Compound, Space group, System, Method, Remark, Result
Hg2SeTe, R3m, uniaxially strained by +2% along [0001], Stillinger-Weber (force field), -, "energy relative to the unstrained cell 1.984 meV/atom; uniaxial stress, positive in tension 1.038 GPa"
RbAuSe, Cmcm, "+4.5% biaxial strain in the (001) plane, other dimensions held", DFT (PBEsol), -, "energy relative to the unstrained cell 10.82 meV/atom; mean in-plane stress, positive in tension 1.031 GPa"
Hf5CuSn3, P6_3/mcm, +2% isotropic strain within the (0001) plane, DFT (PBE), doubtful: it includes the strain energy of another functional's geometry, energy relative to the unstrained cell -7.655 meV/atom
Li2SnMoO6, R-3, -1.5% isotropic strain within the (0001) plane, DFT-LDA, -, "energy relative to the unstrained cell 3.709 meV/atom; mean in-plane stress, positive in tension -3.616 GPa"
Na4H3F, Pm-3m, +0.5% uniaxial strain along [110], PET-OMat-S (machine-learned potential), -, "energy relative to the unstrained cell 0.057 meV/atom; uniaxial stress, positive in tension 0.263 GPa"
Cd6HgTe7, R3m, "+3% [0001] uniaxial strain, lateral dimensions fixed", RPBE, -, "energy relative to the unstrained cell 5.198 meV/atom; uniaxial stress, positive in tension 1.461 GPa"
Fe3CoPdNi, Amm2, uniaxially strained by -0.75% along [001], MACE-MPA-0 (machine-learned potential), -, "energy relative to the unstrained cell 0.163 meV/atom; uniaxial stress, positive in tension -0.562 GPa"
ZnSnO3, R3m, -1.2% isotropic strain within the (0001) plane, rev-vdW-DF2, -, "energy relative to the unstrained cell 1.587 meV/atom; mean in-plane stress, positive in tension -1.492 GPa"
Cu2CdSnO4, P-3m1, under +3.6% shear between [1-100] and [11-20], MACE-MPA-0 (machine-learned potential), -, energy relative to the unstrained cell 2.171 meV/atom; shear stress 1.291 GPa
Ge2N2O, Cmc2_1, uniaxially strained by -0.5% along [001], MACE-MPA-0 (machine-learned potential), -, "energy relative to the unstrained cell 0.209 meV/atom; uniaxial stress, positive in tension -0.951 GPa"
Zn2STe, P3m1, +1.12% shear strain between [1-100] and [11-20], PET-OMAD-S (machine-learned potential), -, energy relative to the unstrained cell 0.241 meV/atom; shear stress 0.298 GPa
cadmoselite (CdSe), -, uniaxially strained by +1% along [0001], PET-OMAD-S+D3(BJ) (machine-learned potential), -, "energy relative to the unstrained cell 0.482 meV/atom; uniaxial stress, positive in tension 0.580 GPa"
Pb2ZrTiO6, P4mm, "-3.6% biaxial strain parallel to (100), zero out-of-plane strain", DFT (PBEsol), -, "energy relative to the unstrained cell 38.36 meV/atom; mean in-plane stress, positive in tension -14.23 GPa"
AuCu3-type ScIn3, Pm-3m, "+2% biaxial strain parallel to (001), zero out-of-plane strain", PET-MAD-S 1.6 (machine-learned potential), -, "energy relative to the unstrained cell 6.732 meV/atom; mean in-plane stress, positive in tension 2.261 GPa"
GeSi2N4, P21/m, "+2% biaxial strain in the (001) plane, other dimensions held", DFT (PBE), -, "energy relative to the unstrained cell 13.44 meV/atom; mean in-plane stress, positive in tension 9.257 GPa"
ZrTiO4, I-4m2, "+3% [001] uniaxial strain, lateral dimensions fixed", CHGNet 0.3.0 (machine-learned potential), -, "energy relative to the unstrained cell 6.253 meV/atom; uniaxial stress, positive in tension 5.158 GPa"
Mo2S3Se, P3m1, "+3.6% [11-20] uniaxial strain, lateral dimensions fixed", GFN1-xTB (tight binding), doubtful: it relaxed to a cell whose proportions differ from the given one's by over 8%, "energy relative to the unstrained cell 9.870 meV/atom; uniaxial stress, positive in tension 4.546 GPa"
anti-Ruddlesden–Popper Ca4As2O, I4/mmm, "+2% uniaxial strain along [001], other dimensions held", MACE-MPA-0 (machine-learned potential), -, "energy relative to the unstrained cell 2.742 meV/atom; uniaxial stress, positive in tension 1.842 GPa"
elpasolite Cs2AgBiBr6, -, uniaxially strained by -1.5% along [111], PET-MAD-S 1.6 (machine-learned potential), -, "energy relative to the unstrained cell 0.589 meV/atom; uniaxial stress, positive in tension -0.340 GPa"
Fe2ScIn3S8, R-3m, +0.75% biaxial strain in the (0001) plane, SevenNet-l3i5 (machine-learned potential), -, "energy relative to the unstrained cell 0.749 meV/atom; mean in-plane stress, positive in tension 0.747 GPa"
CrNbS4, Cmmm, -2.25% biaxial strain in the (001) plane, PET-OMat-S (machine-learned potential), -, "energy relative to the unstrained cell 10.37 meV/atom; mean in-plane stress, positive in tension -3.845 GPa"
NbV2MoS6, R3, "+1.5% biaxial strain parallel to (0001), zero out-of-plane strain", MACE-MPA-0 (machine-learned potential), -, "energy relative to the unstrained cell 3.241 meV/atom; mean in-plane stress, positive in tension 1.931 GPa"
Ba2ZrSnO6, P4/mmm, "+2.4% biaxial strain parallel to (001), zero out-of-plane strain", DFT (PBEsol), -, "energy relative to the unstrained cell 17.42 meV/atom; mean in-plane stress, positive in tension 7.983 GPa"
ScAl3O6, P-3m1, -2% isotropic strain within the (0001) plane, rigid-ion Morse (force field), -, "energy relative to the unstrained cell 10.51 meV/atom; mean in-plane stress, positive in tension -9.168 GPa"
LuBa2Cu3O6, P4/mmm, "+2.4% [001] uniaxial strain, lateral dimensions fixed", PW91, -, "energy relative to the unstrained cell 2.935 meV/atom; uniaxial stress, positive in tension 2.478 GPa"
LaYScAlO6, R3, +2.4% isotropic strain within the (10-10) plane, DFT (PBE), -, "energy relative to the unstrained cell 10.80 meV/atom; mean in-plane stress, positive in tension 5.942 GPa"
InGa2AlP4, Cm, +1% isotropic strain within the (010) plane, GFN1-xTB (tight binding), -, "energy relative to the unstrained cell 1.934 meV/atom; mean in-plane stress, positive in tension 1.345 GPa"
Li4AgCl5, R-3m, uniaxially strained by +1% along [11-20], DFT (PBE), -, "energy relative to the unstrained cell 0.180 meV/atom; uniaxial stress, positive in tension 0.403 GPa"
SnGe4S2Se3, R3m, -1% biaxial strain in the (10-10) plane, PET-OMat-S (machine-learned potential), -, "energy relative to the unstrained cell 0.866 meV/atom; mean in-plane stress, positive in tension -0.574 GPa"
Hf3ZrCN3, Pmm2, -1% isotropic strain within the (001) plane, PET-MAD-S 1.6 (machine-learned potential), -, "energy relative to the unstrained cell 3.547 meV/atom; mean in-plane stress, positive in tension -4.783 GPa"
Li2Co3NbO8, R-3m, "-3% [1-100] uniaxial strain, lateral dimensions fixed", PET-MAD-S 1.6+D3(BJ) (machine-learned potential), -, "energy relative to the unstrained cell 7.236 meV/atom; uniaxial stress, positive in tension -8.293 GPa"
HfZrCl8, P2, "+1.5% biaxial strain parallel to (001), zero out-of-plane strain", PBE+D3(BJ), -, "energy relative to the unstrained cell 0.778 meV/atom; mean in-plane stress, positive in tension 0.480 GPa"